When orthorhombic Cu2Pt4Co (Cmmm, orthorhombic) is calculated with r2SCAN meta-GGA, the N_3d(E_F) of Co in states/(eV·Co atom) is 1.01, the N_5d(E_F) of Pt in states/(eV·Pt atom) is 0.66 and the N_3d(E_F) of Cu in states/(eV·Cu atom) is 0.24.